- CrFeCN in P-6m2, 3 + 3 superlattice: DFT (PBE) density 5.734 g/cm³, mean distance to the nearest neighbour 1.922 Å, lattice constant a 3.329 Å, lattice constant c 12.12 Å, mean distance from N to its 4 nearest neighbours 1.957 Å, mean distance from C to its 4 nearest neighbours 1.933 Å
- Hf2NbWO8 in #1, superlattice, 2/2 stacking: DFT (PBE) density 9.392 g/cm³, mean distance to the nearest neighbour 2.073 Å, lattice constant a 5.078 Å, lattice constant b 5.352 Å, lattice constant c 10.13 Å, mean distance from W to its 7 nearest neighbours 2.109 Å
- PbHfN2 in #46: DFT (PBEsol) density 9.705 g/cm³, mean distance to the nearest neighbour 2.108 Å, lattice constant a 6.130 Å, lattice constant b 8.292 Å, lattice constant c 5.571 Å, mean distance from Hf to its 4 nearest neighbours 2.046 Å
- CuAgAl2Se4 in #82, superlattice, 1/1 stacking: DFT (PBE) density 4.740 g/cm³, mean distance to the nearest neighbour 2.458 Å, lattice constant a 5.818 Å, lattice constant c 11.20 Å, mean distance from Cu to its 4 nearest neighbours 2.464 Å, mean distance from Ag to its 4 nearest neighbours 2.641 Å
- LaScAg2O4 in P2/c, 2 + 2 superlattice: r2SCAN meta-GGA density 5.850 g/cm³, mean distance to the nearest neighbour 2.106 Å, lattice constant a 6.500 Å, lattice constant b 7.083 Å, lattice constant c 6.003 Å, β of the conventional cell 107.8 °
- GaSbAl2N2As2 in #156, superlattice, 1/1 stacking: DFT (PBEsol) density 4.732 g/cm³, mean distance to the nearest neighbour 2.114 Å, lattice constant a 3.822 Å, lattice constant c 11.74 Å, mean distance from Ga to its 3 nearest neighbours 2.254 Å, mean distance from Sb to its 3 nearest neighbours 2.246 Å
- ordered Hf0.25Ti0.25Zr0.5N in #10, superlattice, 2/2 stacking: DFT (PBE) density 8.417 g/cm³, mean distance to the nearest neighbour 2.221 Å, lattice constant a 5.527 Å, lattice constant b 3.189 Å, lattice constant c 10.57 Å, β of the conventional cell 100.0 °
- Ga3As2Sb in #119: DFT (PBE) density 5.160 g/cm³, mean distance to the nearest neighbour 2.539 Å, lattice constant a 4.184 Å, lattice constant c 17.68 Å, mean distance from Sb to its 4 nearest neighbours 2.641 Å
- ordered ScTa0.5Nb0.5O4 in #65, superlattice, 2/2 stacking: DFT (PBE) density 5.595 g/cm³, mean distance to the nearest neighbour 2.009 Å, lattice constant a 6.714 Å, lattice constant b 6.930 Å, lattice constant c 12.55 Å, mean distance from Nb to its 6 nearest neighbours 2.009 Å
- K2TaNbO6 in Pmm2, 2 + 2 superlattice: DFT (PBE) density 5.619 g/cm³, mean distance to the nearest neighbour 2.103 Å, lattice constant a 4.007 Å, lattice constant b 5.740 Å, lattice constant c 11.51 Å, mean distance from Nb to its 6 nearest neighbours 2.027 Å
- Sn2Pb2Se2TeS in P4/mmm, 2 + 2 superlattice: DFT (PBE) density 6.818 g/cm³, mean distance to the nearest neighbour 3.016 Å, lattice constant a 4.374 Å, lattice constant c 24.68 Å, mean distance from Te to its 6 nearest neighbours 3.137 Å, mean distance from S to its 6 nearest neighbours 3.045 Å
- MnCoAs2P2 in #3, superlattice, 2/2 stacking: DFT (PBEsol) density 6.534 g/cm³, mean distance to the nearest neighbour 2.269 Å, lattice constant a 5.096 Å, lattice constant b 5.606 Å, lattice constant c 5.794 Å, β of the conventional cell 90.01 °
- ZrSnGeSiO8 in #6, superlattice, 2/2 stacking: DFT (PBEsol) density 5.774 g/cm³, mean distance to the nearest neighbour 1.906 Å, lattice constant a 9.058 Å, lattice constant b 3.024 Å, lattice constant c 9.211 Å, β of the conventional cell 90.48 °
- ordered Hg0.5Zn0.5Se0.5S0.5 in #156, superlattice, 3/3 stacking: DFT (PBE) density 6.210 g/cm³, mean distance to the nearest neighbour 2.484 Å, lattice constant a 4.124 Å, lattice constant c 20.53 Å, mean distance from Se to its 4 nearest neighbours 2.591 Å, mean distance from S to its 4 nearest neighbours 2.501 Å
- BaSrTiSnO6 in #99, superlattice, 1/1 stacking: DFT (PBEsol) density 6.245 g/cm³, mean distance to the nearest neighbour 2.140 Å, lattice constant a 4.021 Å, lattice constant c 8.015 Å, mean distance from Ba to its 12 nearest neighbours 2.877 Å, mean distance from Sr to its 12 nearest neighbours 2.805 Å
- ordered MoSTe0.5Se0.5 in #160, superlattice, 2/2 stacking: PBE+D3(BJ) density 6.605 g/cm³, mean distance to the nearest neighbour 2.481 Å, lattice constant a 3.271 Å, lattice constant c 75.31 Å, mean distance from Se to its 3 nearest neighbours 2.535 Å, mean distance from Te to its 3 nearest neighbours 2.705 Å
- In2Al2PNSb2 in P3m1, 1 + 1 superlattice: DFT (PBE) density 4.678 g/cm³, mean distance to the nearest neighbour 2.350 Å, lattice constant a 4.148 Å, lattice constant c 13.63 Å, mean distance from N to its nearest neighbour 1.870 Å, mean distance from P to its nearest neighbour 2.383 Å
- Li2TaNbO6 in R3, 1 + 1 superlattice: DFT (PBEsol) density 6.097 g/cm³, mean distance to the nearest neighbour 1.925 Å, lattice constant a 5.127 Å, lattice constant c 13.77 Å, mean distance from Ta to its 6 nearest neighbours 1.988 Å, mean distance from Nb to its 6 nearest neighbours 1.992 Å
- ordered In0.5Al0.25Ga0.25P0.5As0.5 in #6, superlattice, 1/1 stacking: DFT (PBE) density 4.467 g/cm³, mean distance to the nearest neighbour 2.470 Å, lattice constant a 7.157 Å, lattice constant b 4.133 Å, lattice constant c 7.167 Å, β of the conventional cell 109.4 °
- Cs2WBr3Cl3 in #160, superlattice, 1/1 stacking: DFT (PBEsol) density 4.726 g/cm³, mean distance to the nearest neighbour 2.704 Å, lattice constant a 7.355 Å, lattice constant c 17.90 Å, mean distance from Cl to its nearest neighbour 2.362 Å, mean distance from Br to its nearest neighbour 2.520 Å
- Hf4H7O in #215: DFT (PBE) density 11.13 g/cm³, mean distance to the nearest neighbour 2.068 Å, lattice constant a 4.791 Å, mean distance from Hf to its 8 nearest neighbours 2.075 Å
- Hf2CN in #123, superlattice, 1/1 stacking: DFT (PBE) density 13.15 g/cm³, mean distance to the nearest neighbour 2.295 Å, lattice constant a 3.247 Å, lattice constant c 4.589 Å, mean distance from N to its 6 nearest neighbours 2.295 Å, mean distance from C to its 6 nearest neighbours 2.295 Å
- ordered TiPtSi0.5Ge0.5 in #115, superlattice, 2/2 stacking: DFT-LDA density 9.746 g/cm³, mean distance to the nearest neighbour 2.523 Å, lattice constant a 4.133 Å, lattice constant c 11.70 Å, mean distance from Ge to its 4 nearest neighbours 2.550 Å, mean distance from Si to its 4 nearest neighbours 2.514 Å
- ZrNbHfCN2 in #59, superlattice, 2/2 stacking: DFT (PBE) density 9.448 g/cm³, mean distance to the nearest neighbour 2.239 Å, lattice constant a 3.225 Å, lattice constant b 13.65 Å, lattice constant c 6.428 Å, mean distance from Nb to its 6 nearest neighbours 2.266 Å